First-principles data

Crystal, System, Theory, Remark, "Common logarithm of the defect's effective diffusion coefficient in cm² s⁻¹, 100 °C, E_F = E_C, trapping at charge 0 included", "Common logarithm of the defect's effective diffusion coefficient in cm² s⁻¹, 200 °C, E_F = E_C, trapping at charge 0 included", "Common logarithm of the defect's effective diffusion coefficient in cm² s⁻¹, 300 °C, E_F = E_C, trapping at charge 0 included", "Common logarithm of the defect's effective diffusion coefficient in cm² s⁻¹, 400 °C, E_F = E_C, trapping at charge 0 included"
an O vacancy in amorphous InGaZnO4 of low density (5.53 g/cm³), 168-atom sample no. 6, HSE06 (relaxed in HSE06) + transition-state theory with r²SCAN prefactors, a learned potential made the glass; not checked against measurements, -22.5, -18.0, -15.1, -13.1